Computed values

When an O vacancy decorated with 2 H atoms in the interfacial region of orthorhombic Hf0.5Zr0.5O2(100) on amorphous SiO2 (d = 1.8 Å from interface 1, in the o-Hf0.5Zr0.5O2 region) is calculated with r²SCAN (remark: one site in one model; not checked against measurements), the binding energy (positive if bound) relative to 2 separate atoms of interstitial H 6.2 Å into the orthorhombic Hf0.5Zr0.5O2 (Fermi level at the CBM of orthorhombic Hf0.5Zr0.5O2) is 0.97 eV.